Q: What does ωB97X-D3(BJ) give for the gas-phase protolysis Zr(N(CH3)2)4 + N2H4 → Zr(N(CH3)2)3(NH2NH) + HN(CH3)2?
A: The length of the newly formed Zr–N bond in the first product is 2.06 Å, the MBO of the newly formed Zr–N bond in product 1 is 1.05, the Hirshfeld charge of Zr in the first product is 0.65 e, the length of the newly formed H–N bond in the second product is 1.01 Å and the H–N Mayer bond order in the second product (new bond) is 0.98.